When Sr5Au2Zn in I4/mcm is calculated with r²SCAN, the η_Q(Zn) is 0.00.
We ran r²SCAN on Fe3CoPt12 in P4/mmm and found that its η_Q(Co) is 0.16.
When tetragonal Nb₂RhIr in #123 is calculated with r²SCAN, the η_Q(Nb) is 0.09.
When La2CoPt in Amm2 is calculated with r²SCAN, the η_Q(Co) is 0.07, the V_zz(Pt) is 18.0 ×10²¹ V/m² and the η_Q(Pt) is 0.91.
When orthorhombic Pt₂RhGe in #69 is calculated with r²SCAN, the η_Q(Rh) is 0.03.
We ran r²SCAN on VPt2Au in P4/mmm and found that its η_Q(V) is 0.36, its V_zz(Pt) is 10.3 ×10²¹ V/m² and its η_Q(Pt) is 0.45.
When monoclinic LaHfAuAs₃ in #11 is calculated with r²SCAN, the η_Q(Hf) is 0.74.
We ran r²SCAN on monoclinic Pd₂Pt₈In in #12 and found that its η_Q(Pd) is 0.07.
We ran r²SCAN on hexagonal TiIrSi in #189 and found that its η_Q(Ti) is 0.19, its V_zz(Ir) is 3.73 ×10²¹ V/m² and its η_Q(Ir) is 0.32.
We ran r²SCAN on WPd2Pt3 in Cmmm and found that its η_Q(W) is 0.51.
When orthorhombic La₂NiIr₂ in #71 is calculated with r²SCAN, the η_Q(La) is 0.23.
When monoclinic Pd₂Pt₈Cu in #12 is calculated with r²SCAN, the η_Q(Pd) is 0.71.
We ran r²SCAN on tetragonal FeRh₂Pt₆ in #136 and found that its η_Q(Fe) is 0.07.
When orthorhombic LaYSc₄ in #63 is calculated with r²SCAN, the η_Q(La) is 0.07.
When tetragonal La₂Pd₄AuP₃ in #115 is calculated with r²SCAN, the η_Q(La) is 0.27, the V_zz(Au) is 12.8 ×10²¹ V/m² and the η_Q(Au) is 0.00.
We ran r²SCAN on rhombohedral SrLa₂Y in #166 and found that its η_Q(Y) is 0.00.
We ran r²SCAN+rVV10 on monoclinic AgTa₂Se₂S₄ in #12 and found that its η_Q(Ag) is 0.03 and its η_Q(Ta) is 0.98.
We ran r²SCAN on orthorhombic Y₂Fe₂Rh₂IrB₄ in #69 and found that its η_Q(Fe) is 0.25.
When hexagonal Y₃PtAl₃Sn₂ in #189 is calculated with r²SCAN, the η_Q(Y) is 0.28, the V_zz(Pt) is -1.71 ×10²¹ V/m² and the η_Q(Pt) is 0.00.
We ran r²SCAN on YZr3 in P-6m2 and found that its η_Q(Y) is 0.04.
We ran r²SCAN on orthorhombic Co₂Rh₃Pt₃ in #47 and found that its η_Q(Co) is 0.17.
We ran r²SCAN on tetragonal LaMgIrSi₂ in #119 and found that its η_Q(Si) is 0.92.
When triclinic Tl₂HgBe₂Cl₆ in #2 is calculated with r²SCAN+rVV10, the η_Q(Tl) is 0.44, the V_zz(Hg) is 3.33 ×10²¹ V/m², the η_Q(Hg) is 0.71, the unsigned quadrupole coupling constant (QCC) of Hg is 31.1 MHz and the highest NQR transition frequency for Hg is 16.8 MHz.
When monoclinic HfAu₆Zn in #12 is calculated with r²SCAN, the η_Q(Hf) is 0.56 and the highest NQR transition frequency for Hf is 71.6 MHz.
When tetragonal SrEuMnO₄ in #107 is calculated with r²SCAN+U, the η_Q(Sr) is 0.00 and the η_Q(Mn) is 0.00.
We ran r²SCAN+rVV10 on the 121Sb nuclear gamma resonance (NGR) spectrum of monoclinic SrSbAs in #11 and found that its η_Q(Sb) is 0.11.
When Tl2HgIn2Cl6 in P-1 is calculated with r²SCAN+rVV10, the η_Q(Tl) is 0.54, the V_zz(Hg) is -5.21 ×10²¹ V/m², the η_Q(Hg) is 0.71, the unsigned quadrupole coupling constant (QCC) of Hg is 48.7 MHz and the highest NQR transition frequency for Hg is 26.3 MHz.
We ran r²SCAN on orthorhombic PdPt₃Ge₂ in #26 and found that its η_Q(Pd) is 0.74.
We ran r²SCAN on V3RuIr6 in P21/m and found that its η_Q(Ru) is 0.46.
We ran r²SCAN on Ba2Pt4AgSn3 in P-4m2 and found that its η_Q(Ba) is 0.17.
We ran r²SCAN on LaMg4Pt2 in P42/mnm and found that its η_Q(La) is 0.19.
We ran r²SCAN on the 197Au Mössbauer spectrum of MnAuGa in P-6m2 and found that its η_Q(Au) is 0.00.